[r2SCAN+rVV10] a shorted capacitor of wurtzite AlN (0001) between O-ended RuO2(101) electrodes, 8 cation planes thick, rutile RuO2 strained to fit the film, single domain, polarized from bottom to top, with one N vacancy in the outermost layer at the top interface, one per 50 Å², neutral cell (remark: not checked against measurements; an electrode reconstructed): minimum vacancy–oxygen separation after structural relaxation = 2.61 Å, minimum vacancy–nitrogen separation after structural relaxation = 2.87 Å, minimum vacancy–aluminum separation after structural relaxation = 1.76 Å